DFT results

transition-state theory on r2SCAN+rVV10 run on clean W(110), AlCl3 adsorbed on a full inhibitor layer of aniline (bound by aniline → C6H6N* + ½ H2; 2.0 per nm²), 1.48 nm² cell, gas at 10 Pa (remark: not checked against measurements; with estimated vibrations) finished: log10 of the equilibrium fractional coverage by the intact molecule, ignoring reactions (250 °C) = 0.0
transition-state theory on r2SCAN+rVV10 run on clean Ru(0001), dicarbonyl(cyclopentadienyl)(ethyl)ruthenium adsorbed on a full inhibitor layer of bis(dimethylamino)dimethylsilane (bound by SiMe2(NMe2)2 → SiC6H17N2* + ½ H2; 1.9 per nm²), less one molecule per cell,, 1.57 nm² cell, gas at 10 Pa (remark: not checked against measurements; with estimated vibrations) finished: log10 of the equilibrium fractional coverage by the intact molecule, ignoring reactions (250 °C) = 0.0
transition-state theory on optB88-vdW//r2SCAN+rVV10 run on amorphous Si3N4 surface with 4.3 NH2 nm⁻² and 4.3 NH nm⁻², hexanethiol adsorbed, 1.16 nm² cell, gas at 10 Pa (remark: not checked against measurements; one patch of a glass that a learned potential made; the slab has a lower form) finished: log10 of the equilibrium fractional coverage by the intact molecule, ignoring reactions (250 °C) = -4.6
transition-state theory on optB88-vdW//r2SCAN+rVV10 run on Cu2O(100) with 5.6 bridging OH per nm² (a model of copper's native oxide), acetic acid adsorbed, 1.43 nm² cell, gas at 10 Pa (remark: not checked against measurements) finished: log10 of the equilibrium fractional coverage by the intact molecule, ignoring reactions (250 °C) = -5.1
transition-state theory on rev-vdW-DF2//r2SCAN+rVV10 run on methylated amorphous SiO2 (a model of SiOCH), with 2.8 Si-CH3 and 1.4 OH per nm², tricarbonyl(trimethylenemethane)ruthenium adsorbed on a full inhibitor layer of tris(dimethylamino)(methyl)silane (bound by SiMe(NMe2)3 + H* → SiC5H15N2* + C2H7N; 0.7 per nm²), 1.45 nm² cell, gas at 10 Pa (remark: not checked against measurements; one patch of a glass that a learned potential made; the slab may have a lower form; with estimated vibrations) finished: log10 of the equilibrium fractional coverage by the intact molecule, ignoring reactions (250 °C) = -9.7
transition-state theory on HSE06-D3(BJ)//r2SCAN+rVV10 run on amorphous MoO3 with 4.1 OH per nm² (a model of molybdenum's native oxide), tetrakis(dimethylamido)hafnium adsorbed on a full inhibitor layer of (dimethylamino)trimethylsilane (bound by SiMe3(NMe2) + H* → SiC3H9* + C2H7N; 2.7 per nm²), 1.46 nm² cell, gas at 10 Pa (remark: not checked against measurements; one patch of a glass that a learned potential made; with estimated vibrations) finished: log10 of the equilibrium fractional coverage by the intact molecule, ignoring reactions (250 °C) = -7.7
transition-state theory on optB88-vdW//r2SCAN+rVV10 run on bare TiN(100), dicarbonyl(methylcyclopentadienyl)(nitrosyl)molybdenum adsorbed, 1.16 nm² cell, gas at 10 Pa (remark: not checked against measurements) finished: log10 of the equilibrium fractional coverage by the intact molecule, ignoring reactions (250 °C) = 0.0
transition-state theory on r2SCAN+rVV10 run on AlN(0001) surface terminated by NH2 on three quarters of the top Al and by NH3 on the remaining quarter, tetrakis(dimethylamido)molybdenum adsorbed, 1.00 nm² cell, gas at 10 Pa (remark: not checked against measurements; the polar slab has an unscreened field) finished: log10 of the equilibrium fractional coverage by the intact molecule, ignoring reactions (250 °C) = -7.8
transition-state theory on rev-vdW-DF2//r2SCAN+rVV10 run on clean Cu(111), HfCl4 adsorbed on a full inhibitor layer of ethanethiol (bound by EtSH → C2H5S* + ½ H2; 6.1 per nm²), 1.48 nm² cell, gas at 10 Pa (remark: not checked against measurements; with estimated vibrations) finished: log10 of the equilibrium fractional coverage by the intact molecule, ignoring reactions (250 °C) = -10.9
transition-state theory on rev-vdW-DF2//r2SCAN+rVV10 run on bare Mo(110), bis(ethylbenzene)molybdenum adsorbed on a full inhibitor layer of butanal (bound by butanal → C4H7O* + ½ H2; 5.9 per nm²), 1.54 nm² cell, gas at 10 Pa (remark: not checked against measurements; with estimated vibrations) finished: log10 of the equilibrium fractional coverage by the intact molecule, ignoring reactions (250 °C) = -9.9
transition-state theory on optB88-vdW//r2SCAN+rVV10 run on amorphous Al2O3 with 7.2 OH per 100 Å² of surface, MoO2Cl2 adsorbed on a full inhibitor layer of 1,3-diisopropylimidazol-2-ylidene (bound by IiPr → IiPr*; 0.9 per nm²), 1.11 nm² cell, gas at 10 Pa (remark: not checked against measurements; one patch of a glass that a learned potential made; the slab has a lower form; with estimated vibrations) finished: log10 of the equilibrium fractional coverage by the intact molecule, ignoring reactions (400 °C) = -0.2
transition-state theory on rev-vdW-DF2//r2SCAN+rVV10 run on disordered RuO2 layer on Ru(0001), with 3.8 OH per nm² (a model of ruthenium's native oxide), HfCl4 adsorbed on a full inhibitor layer of acetic acid (bound by AcOH + OH* → C2H3O2* + H2O; 3.8 per nm²), 1.57 nm² cell, gas at 10 Pa (remark: not checked against measurements; its electronic state is in doubt; one patch of a glass that a learned potential made; with estimated vibrations) finished: log10 of the equilibrium fractional coverage by the intact molecule, ignoring reactions (250 °C) = -0.3